We ran r2SCAN+SOC on a neutral nitrogen monovacancy (V_N) (next to 3 Mg, 2 Ta and 1 Ti) in Mg4Ta3TiN8 (space group R-3m, No. 166) (32-site supercell, all Δμ = 0 relative to the elemental phases) (remark: doubtful: it includes the strain energy of another functional's geometry) and found that its E_form is 3.61 eV.